{"formula": "Na2HgSiS3Te", "sg": "Cm", "xc": "HSE06", "remark": "without LO-TO splitting", "top optical phonon [cm-1]": 545}